Simulation summary

GaFeLa2C (space group P4/mmm) by vdW-DF2 -> density of states within about 0.2 eV of the Fermi energy 0.777 states/eV per atom, spin polarization near the Fermi level -7.15 %, highest spin magnetic moment among all atomic sites 1.016 Bohr magnetons
Ti3C2 (space group R-3m), pressure: 5 GPa by r2SCAN -> density of states within about 0.2 eV of the Fermi energy 0.484 states/eV per atom
In2B2PAsSb2 (space group Amm2) by PBEsol -> density of states within about 0.2 eV of the Fermi energy 0.442 states/eV per atom
Sr4CaZn (space group P4/mmm) by r²SCAN+SOC -> density of states within about 0.2 eV of the Fermi energy 1.157 states/eV per atom
CoFeSi (space group P3m1), +1% isotropic strain within the (11-20) plane by r2SCAN -> density of states within about 0.2 eV of the Fermi energy 0.242 states/eV per atom, spin polarization near the Fermi level 90.66 %, highest spin magnetic moment among all atomic sites 2.866 Bohr magnetons
InPdLa (space group P-6m2) by HSE06 -> density of states within about 0.2 eV of the Fermi energy 0.780 states/eV per atom, avg. Fermi velocity v_F 4.587 10⁵ m/s
GaLa3 (space group P4/mmm) by HSE06 (remark: doubtful: it relaxed to a cell whose proportions differ from the given one's by over 8%) -> density of states within about 0.2 eV of the Fermi energy 0.996 states/eV per atom, avg. Fermi velocity v_F 3.124 10⁵ m/s
Cr4Ta3 (space group I4/mmm), lattice fixed to that of Ta3Nb4 by MVS (remark: doubtful: the result may owe much to the strain of another method's geometry) -> density of states within about 0.2 eV of the Fermi energy 1.429 states/eV per atom
MoOs3 (space group Pmmn), +1.5% biaxial strain in the (100) plane, other dimensions held by r²SCAN+SOC -> density of states within about 0.2 eV of the Fermi energy 0.763 states/eV per atom, strain energy 17.14 meV atom⁻¹, average of the two in-plane principal stresses (tension taken as positive) 12.16 GPa
Sn2CuAuPd4 (space group Pmmm), -1.5% isotropic strain within the (001) plane by SOGGA11 -> density of states within about 0.2 eV of the Fermi energy 0.578 states/eV per atom, strain energy 3.585 meV atom⁻¹, average of the two in-plane principal stresses (tension taken as positive) -2.311 GPa
Cr2Ru3Ga (space group P4/mmm) by r2SCAN -> density of states within about 0.2 eV of the Fermi energy 0.839 states/eV per atom, spin polarization near the Fermi level 87.18 %, highest spin magnetic moment among all atomic sites 2.026 Bohr magnetons
SnInW6 (space group Pm-3) by r2SCAN -> density of states within about 0.2 eV of the Fermi energy 0.512 states/eV per atom
ReTi8 (space group I4/mmm) by HSE06 -> density of states within about 0.2 eV of the Fermi energy 1.249 states/eV per atom
Rh2SrBaO6 (space group P3m1), +1.2% isotropic strain within the (0001) plane by r²SCAN-L -> density of states within about 0.2 eV of the Fermi energy 0.616 states/eV per atom, strain energy 1.451 meV atom⁻¹, average of the two in-plane principal stresses (tension taken as positive) 1.818 GPa
TiZrTaSe6 (space group P3m1), +1.5% biaxial strain in the (0001) plane by SCAN -> density of states within about 0.2 eV of the Fermi energy 0.384 states/eV per atom
Cu3Ni4 (space group I4/mmm) by HISS -> density of states within about 0.2 eV of the Fermi energy 0.273 states/eV per atom, spin polarization near the Fermi level -33.70 %, highest spin magnetic moment among all atomic sites 0.797 Bohr magnetons
Mo2As3 (space group C2/m), +0.8% isotropic strain within the (001) plane by LDA -> density of states within about 0.2 eV of the Fermi energy 0.429 states/eV per atom
β1-AlCu3 (space group Fm-3m), +0.75% isotropic strain within the (110) plane by LDA -> density of states within about 0.2 eV of the Fermi energy 0.266 states/eV per atom, avg. Fermi velocity v_F 11.87 10⁵ m/s
Ti3AlC (space group Pm-3m) by LDA -> density of states within about 0.2 eV of the Fermi energy 0.571 states/eV per atom
Re3V3Sb2 (space group R32) by PBEsol -> density of states within about 0.2 eV of the Fermi energy 0.781 states/eV per atom
ErZrBi (space group P4/nmm), at 4.5 GPa by r2SCAN (remark: doubtful) -> density of states within about 0.2 eV of the Fermi energy 2.127 states/eV per atom
η2-CuAl by LDA -> density of states within about 0.2 eV of the Fermi energy 0.209 states/eV per atom
titanium monoxide (TiO) (space group F-43m) by r2SCAN -> density of states within about 0.2 eV of the Fermi energy 0.958 states/eV per atom, avg. Fermi velocity v_F 2.898 10⁵ m/s, spin polarization near the Fermi level 42.83 %, highest spin magnetic moment among all atomic sites 0.289 Bohr magnetons, relative energy vs. the P-62m polymorph 452.9 meV atom⁻¹
NbPd (space group P4/mmm) by LAK -> density of states within about 0.2 eV of the Fermi energy 0.795 states/eV per atom, avg. Fermi velocity v_F 5.143 10⁵ m/s
CrTiHf2N4 (space group Pmm2), -1.6% isotropic strain within the (100) plane by PBEsol -> density of states within about 0.2 eV of the Fermi energy 0.400 states/eV per atom, spin polarization near the Fermi level 6.46 %, highest spin magnetic moment among all atomic sites 1.996 Bohr magnetons, strain energy 10.13 meV atom⁻¹, average of the two in-plane principal stresses (tension taken as positive) -9.422 GPa
NbCs2Br4I2 (space group I4/mmm) by rSCAN (remark: doubtful: a missing or small moment may come from starting with too little spin, or none) -> density of states within about 0.2 eV of the Fermi energy 1.174 states/eV per atom
CuCoSr2P2 (space group P-6m2) by HSE06 -> density of states within about 0.2 eV of the Fermi energy 0.553 states/eV per atom
Al5Ni4Pt (space group P4/m), -1% isotropic strain within the (001) plane by r2SCAN -> density of states within about 0.2 eV of the Fermi energy 0.394 states/eV per atom, strain energy 1.270 meV atom⁻¹, average of the two in-plane principal stresses (tension taken as positive) -1.338 GPa
Ti4TaAl5 (space group P4/mmm), +1.6% biaxial strain in the (001) plane, other dimensions held by r²SCAN+rVV10 -> density of states within about 0.2 eV of the Fermi energy 0.741 states/eV per atom
HgPbSe2 (space group R-3m) by WC -> density of states within about 0.2 eV of the Fermi energy 0.217 states/eV per atom, avg. Fermi velocity v_F 4.550 10⁵ m/s
GaAu2Fe (space group Fm-3m) by vdW-DF-C09 (remark: not the ground state) -> density of states within about 0.2 eV of the Fermi energy 1.132 states/eV per atom, avg. Fermi velocity v_F 2.730 10⁵ m/s, spin polarization near the Fermi level -74.32 %, highest spin magnetic moment among all atomic sites 2.884 Bohr magnetons
TaPt2Pd (space group Pmmn), +1.6% biaxial strain in the (001) plane by LDA -> density of states within about 0.2 eV of the Fermi energy 0.469 states/eV per atom